{"compound": "CsRh2Bi2", "space_group": "#139", "method": "r²SCAN", "magnetic moment [μB per atom]": 0.00}
{"compound": "AgInSn", "space_group": "#69", "method": "r²SCAN", "magnetic moment [μB per atom]": 0.00}
{"compound": "phenakite-type beryllium phosphorus nitride", "method": "r²SCAN", "magnetic moment [μB per atom]": 0.00}
{"compound": "ThPtAl", "space_group": "P-62m", "method": "r²SCAN", "magnetic moment [μB per atom]": 0.00}
{"compound": "β-Li2SO4", "space_group": "P21/c", "method": "r²SCAN", "magnetic moment [μB per atom]": 0.00}
{"compound": "SrZn", "space_group": "#62", "method": "r²SCAN+rVV10", "magnetic moment [μB per atom]": 0.00}
{"compound": "Zn4SbPBr2", "space_group": "#82", "method": "r²SCAN", "magnetic moment [μB per atom]": 0.00}
{"compound": "Li3TmCuO4", "space_group": "Pmm2", "method": "r²SCAN", "remark": "4f moments left out", "magnetic moment [μB per atom]": 0.00}
{"compound": "MgCo4Ge3", "space_group": "#146", "method": "r²SCAN", "magnetic moment [μB per atom]": 0.29}
{"compound": "Cd2SbI", "space_group": "#115", "method": "r²SCAN+rVV10", "magnetic moment [μB per atom]": 0.00}
{"compound": "thallous sulfide", "space_group": "#194", "method": "r²SCAN+rVV10", "magnetic moment [μB per atom]": 0.00}
{"compound": "Rb2Hg3Cl4", "space_group": "I4/mmm", "method": "r²SCAN", "magnetic moment [μB per atom]": 0.00}